Simulation summary

compound, space group, case, functional, V/N [A^3/atom]
Sr₃PbCu₂O₆, P1̄, P1̄ atomic arrangement with 44% mixed pairs, r²SCAN, 14.6